First-principles data

compound  case  functional  remark  log10 of the net rate per site in s⁻¹, ignoring competing reactions (150 °C)  log10 of the net rate per site in s⁻¹, ignoring competing reactions (250 °C)  log10 of the net rate per site in s⁻¹, ignoring competing reactions (350 °C)  log10 of the net rate per site in s⁻¹, ignoring competing reactions (450 °C)
a-HfO2 slab with 6.7 surface OH per nm²  reaction C7H8N* + H* → toluidine at a full inhibitor layer of p-toluidine (bound by toluidine + OH* → C7H8N* + H2O; 4.2 per nm²), 1.19 nm² cell  transition-state theory on optB88-vdW//r2SCAN+rVV10  r2SCAN+rVV10 missed its lab check on layers' densities and losses; one patch of a glass that a learned potential made  1.0  4.4  6.7  8.3